When a Ga atom (neighbours O at 1.78, 1.85 and 1.86 Å; H at 1.57 Å; nearest metal Zn at 2.83 Å; 1.57 Å from the defect) at an O vacancy holding two H (charge 0; as two H on metals; the missing O was bonded to 2 Ga and 1 Zn; nearest metals Ga at 1.7 Å, Zn at 1.8 Å, Ga at 2.1 Å, Ga at 3.0 Å and Ga at 3.3 Å) in Ga-Zn-O in the amorphous phase (Ga:Zn at. ratio 2:1) is calculated with r2SCAN (remark: not checked against measurements; a learned potential made the glass; with the core hole its sign may differ), the Ga 1s XPS binding energy shift (initial-state approximation) referenced to the mean of all Ga sites in the defect-free film is -0.55 eV and the initial-state Ga 1s core-level binding energy shift relative to the same atom in the defect-free structure is -0.12 eV.